Computed values

Q: What does DFT-r2SCAN give for Ta2AgBr12 (P-1) (remark: doubtful: it includes the strain energy of another functional's geometry)?
A: The E_form is -1.0 eV per atom.